DFT results

formula	symmetry	theory	r2SCAN electron-phonon coupling strength
Nd2Zn2Ga3	Cmcm, No. 63	linear response in r2SCAN	0.37